Q: What does r2SCAN give for Hf₃AlB₈ in #191?
A: The electrons per atom (filled shells, Hf 5d) is 3.0, the band centre from the Fermi level (filled shells, Hf 5d) is -3.98 eV, the electrons per atom (filled shells, Al 3p) is 1.4, the band centre from the Fermi level (filled shells, Al 3p) is -8.15 eV, the electrons per atom (filled shells, B 2p) is 2.6 and the band centre from the Fermi level (filled shells, B 2p) is -5.20 eV.